Calculated properties

* Hf(NMe2)4 adsorbed on bare ZrN(100), coverage 0.73 per nm², intact: r2SCAN+rVV10 shortest bond from adsorbate N to surface Zr 2.40 Å, shortest bond from adsorbate Hf to surface N 2.33 Å, largest change in Hf-N bond length on adsorption 0.180 Å, largest change in C-N bond length on adsorption 0.022 Å, largest change in C-H bond length on adsorption -0.013 Å